Simulation summary

According to DFT-PBEsol, TaWB3 (Cmcm) (wavelength: 450, thickness: 10) has a reflectance at 450 nm of 56 %, a plasmonic quality −ε1/ε2 at 450 nm of 0.37, a lightness L* of 86, a redness a* of -2, a yellowness b* of 9 and a chroma C* of 9.